Simulation summary

DFT-PBE gives the W3Ge2Si4 (010) surface [C2/m] (d_slab = 4.6 Å) a work function of 4.55 eV.